InAlPSb [P-4m2], -3% uniaxial strain along [100], other dimensions held by PBEsol -> E_strained − E_unstrained 8.474 meV/atom, axial stress under uniaxial loading (tensile positive) -3.305 GPa
BaPSe3 [P21/c], under uniaxial strain of +1.6% in the [001] direction by PET-OMat-S (machine-learned potential) -> E_strained − E_unstrained 0.951 meV/atom, axial stress under uniaxial loading (tensile positive) 0.581 GPa
CsSrCl3 [Cm], +1.5% strain along [100], no Poisson relaxation by PBEsol -> E_strained − E_unstrained 0.591 meV/atom, axial stress under uniaxial loading (tensile positive) 0.483 GPa
alpha-LiAlO2 [R-3m], biaxially strained by -2.4% in the (0001) plane by PBEsol -> E_strained − E_unstrained 15.81 meV/atom, ⟨σ_∥⟩ (tension positive) -13.17 GPa
tetradymite-type Sb2SeTe2 [R-3m], biaxially strained by +2% in the (0001) plane by MACE-MPA-0+D3(BJ) (machine-learned potential) -> E_strained − E_unstrained 3.816 meV/atom, ⟨σ_∥⟩ (tension positive) 1.010 GPa
nitratine (NaNO3), -3% (0001) biaxial strain, out-of-plane dimension fixed by PET-MAD-S 1.6 (machine-learned potential) -> E_strained − E_unstrained 7.354 meV/atom, ⟨σ_∥⟩ (tension positive) -3.447 GPa
Sn3GeSi2 [P3m1], +1% biaxial strain in the (10-10) plane, other dimensions held by GFN1-xTB (tight binding) -> E_strained − E_unstrained 2.560 meV/atom, ⟨σ_∥⟩ (tension positive) 1.451 GPa
NbP [I41md], biaxially strained by +3% in the (001) plane by PBEsol -> E_strained − E_unstrained 32.13 meV/atom, ⟨σ_∥⟩ (tension positive) 10.95 GPa
MgZnO2 [R-3m], -2% uniaxial strain along [0001] by PBEsol+D3 -> E_strained − E_unstrained 3.413 meV/atom, axial stress under uniaxial loading (tensile positive) -5.716 GPa
AgCu2Sn [P-6m2], biaxially strained by -0.8% in the (0001) plane by PET-OMAD-S (machine-learned potential) -> E_strained − E_unstrained 0.848 meV/atom, ⟨σ_∥⟩ (tension positive) -0.990 GPa
SrAl2TiO6 [Imm2], -1% biaxial strain in the (010) plane by MACE-MPA-0 (machine-learned potential) -> E_strained − E_unstrained 2.101 meV/atom, ⟨σ_∥⟩ (tension positive) -3.269 GPa
CuPt-ordered InP0.5As0.5, under uniaxial strain of +1% in the [0001] direction by GFN1-xTB (tight binding) -> E_strained − E_unstrained 0.598 meV/atom, axial stress under uniaxial loading (tensile positive) 0.706 GPa